DFT results

## Al4CuIr (space group R-3m, rhombohedral)
MS0 results
ΔE_f: -0.5 eV per atom

## ordered AlP0.5Sb0.5 (space group Pmc2_1, orthorhombic), biaxial ε_∥ = -0.5%, (001) plane
PBE0 results
calculated smallest valence-to-conduction band gap at the same k-point: 2.118 eV

## MoSi2-type Ti2Pd (space group I4/mmm), -3% biaxial strain in the (100) plane
HSE06 results
remark: without LO-TO splitting
highest optical phonon frequency at Γ: 335 cm^-1

## Sn2Ag2Ni (space group P-6m2, hexagonal)
HSE12 results
lowest optical phonon frequency at Γ (imaginary shown as negative): 74.31 cm^-1

## Au2HgCl2Br2 (space group C2)
r²SCAN results
ΔE_f: -0.4 eV per atom

## Sb3ScSe2S2Te2 (space group Cm)
rVV10 results
lowest optical phonon frequency at Γ (imaginary shown as negative): 39.03 cm^-1

## NiPtCo2 (space group I4/mmm, tetragonal), biaxial ε_∥ = -3%, (100) plane
HSE06 results
density of states N(E) averaged over approximately E_F ± 0.2 eV: 0.453 states/eV per atom
spin polarization around the Fermi energy: -56.73 %
maximum local spin moment: 2.305 μB
energy relative to the unstrained structure: 10.44 meV atom⁻¹
avg. in-plane stress (+ = tension): -4.609 GPa

## CrSe2 (space group Pa-3, cubic)
r²SCAN results
net spin moment: 0.7 μB/atom